First-principles data

Task: estimate the LDA result for TiSn2S3Se3 (P3m1).
Answer: ΔHf -0.67 eV atom⁻¹

Task: estimate the r²SCAN result for VWAl (Cmcm).
Answer: average volume per atom 14.5 Å^3/atom

Task: estimate the LDA result for Al3Rh2Nb (P4/mmm).
Answer: near-Fermi-level density of states (DOS, window half-width ≈ 0.2 eV) 0.376 states/eV per atom, Voigt–Reuss–Hill shear modulus 95.19 GPa, Young's modulus E in the Hill approximation 245.8 GPa, c11 323.6 GPa, c12 134.5 GPa and c13 148.2 GPa

Q: What does HSE06 give for NaBO2 (Cmc21) (uniaxial strain ∥ [010]: +3%)?
A: The wavenumber of the lowest-lying optical phonon at the Brillouin zone centre (negative if imaginary) is 70.09 cm-1.

Task: estimate the PET-OMAD-S (machine-learned potential) result for PbCu2BeSe4 (I-42m).
Answer: c44 32.18 GPa, VRH Poisson's ratio 0.338, aggregate compressional wave velocity VP 3.771 km s⁻¹, S-wave velocity of the polycrystalline material 1.866 km s⁻¹ and Debye characteristic temperature from elastic data 223.7 K

Task: estimate the PBEsol result for Mo2ZrN3 (P4/mmm).
Answer: ΔHf -0.78 eV atom⁻¹

Experimentally, BeS (F-43m) has a band gap of 5.5 eV.
Q: What does QSGW give for BeS (Fm-3m)?
A: The calculated band-gap energy is 2.03 eV.

Q: What does PBEsol give for CdAg2GeSeTe3 (Cm)?
A: The wavenumber of the lowest-lying optical phonon at the Brillouin zone centre (negative if imaginary) is 26.85 cm-1.

Task: estimate the LDA result for ordered Li0.5Na0.5AgSe (P-3m1) (remark: doubtful: it includes the strain energy of another functional's geometry).
Answer: ΔHf -0.59 eV atom⁻¹

Q: What does PET-MAD-S 1.6 (machine-learned potential) give for Pt2Ge (I4/mmm)?
A: The ΔHf is -0.45 eV atom⁻¹.

Q: What does HSE06 give for AlNiPtCo2Si (I212121) (-1% biaxial strain parallel to (100))?
A: The average volume per atom is 13.0 Å^3/atom.

Task: estimate the HSE06 result for Al3Cu2NiHfY2 (Amm2).
Answer: near-Fermi-level density of states (DOS, window half-width ≈ 0.2 eV) 0.548 states/eV per atom

Task: estimate the r2SCAN+SOC result for Pt10RhIr (C2/m) (+3% biaxial strain parallel to (001)).
Answer: near-Fermi-level density of states (DOS, window half-width ≈ 0.4 eV) 1.405 states/eV per atom

Task: estimate the RPA@r2SCAN result for MgP2O6 (P-31m).
Answer: ΔHf -2.41 eV atom⁻¹

Task: estimate the r²SCAN result for ZrTiV2O8 (P1).
Answer: highest Γ-point phonon frequency of the simulation cell 785.6 cm-1, largest on-site spin moment 0.849 μB and formation energy referenced to the Pc phases of ZrVO4 and TiVO4 16.82 meV atom⁻¹

Q: What does PBEsol give for ZrTaB4 (P6/mmm) (2 + 2 superlattice)?
A: The near-Fermi-level density of states (DOS, window half-width ≈ 0.4 eV) is 0.191 states/eV per atom.

Q: What does rVV10 give for Pt4Se3S5 (Pm) (remark: doubtful: the gap is so narrow that the bands may be inverted)?
A: The conduction-band effective mass is 0.24 m_0.

Q: What does vdW-DF3-opt2 give for IrMo2Nb (Ama2) (remark: doubtful: it includes the strain energy of another functional's geometry)?
A: The ΔHf is -0.21 eV atom⁻¹.

Q: What does HSE06+D3 give for TeI3 (Cm)?
A: The wavenumber of the lowest-lying optical phonon at the Brillouin zone centre (negative if imaginary) is 10.20 cm-1.

Q: What does LDA give for AlBN2 (Pm) (+1.5% biaxial strain parallel to (100))?
A: The E_strained − E_unstrained is 3.695 meV atom⁻¹ and the half-trace of the in-plane stress tensor (compression negative) is 4.374 GPa.

Q: What does r²SCAN give for IrRbSe2 (R3m)?
A: The conduction-band effective mass is 0.36 m_0.

Task: estimate the r²SCAN result for BeRb2Cs2As2 (R-3m).
Answer: ΔHf -0.55 eV atom⁻¹

Q: What does HSE06 give for TaLiNa2S4 (P-42m) (uniaxial strain ∥ [100]: +2%)?
A: The calculated lowest direct bandgap is 4.307 eV, the E_strained − E_unstrained is 1.101 meV atom⁻¹ and the uniaxial stress (tension positive) is 0.475 GPa.

Task: estimate the rSCAN result for Rh3Cr (Pm-3m).
Answer: near-Fermi-level density of states (DOS, window half-width ≈ 0.2 eV) 0.992 states/eV per atom, average band velocity magnitude at EF 4.994 10⁵ m/s, spin polarization around the Fermi energy 22.53 % and largest on-site spin moment 2.862 μB